First-principles data

| compound | space group | functional | intrinsic Seebeck coefficient along the least conductive principal axis at 300 K [uV/K] | intrinsic Seebeck coefficient along the least conductive principal axis at 600 K [uV/K] | intrinsic Seebeck coefficient along the least conductive principal axis at 900 K [uV/K] |
|---|---|---|---|---|---|
| monoclinic La3Si3Cl2 | C2/m | HSE06 + spin-orbit coupling | 16 | 17 | 10 |